* HfO2 in Pca21, interstitial O, charge +1, spin 1/2, about C1 symmetry, nucleus: Hf with 7 O at 2.03 to 2.25 Å, 4.56 Å from the atom with the most spin: HSE06 hybrid DFT (remark: this charge is never the stable one; the electron may be partly the host's own; the isotropic part lacks core polarization) principal component of A(¹⁷⁷Hf) with the smallest absolute value 4.13 MHz, hafnium-177 hyperfine interaction tensor eigenvalue with the middle absolute value 4.18 MHz, principal component of A(¹⁷⁷Hf) with the largest absolute value 6.71 MHz